With r2SCAN, we obtain for an O atom (bonded to 1 In, 1 Ga and 1 Zn at 1.81 to 2.13 Å) in amorphous InGaZnO4 of low density (4.75 g/cm³) (defect-free, quenched sample 8) (remark: such values missed their lab check; a learned potential made the glass) a ¹⁷O quadrupole coupling C_Q (eQV_zz/h) of 5.70 MHz and an electric field gradient asymmetry parameter of 0.15.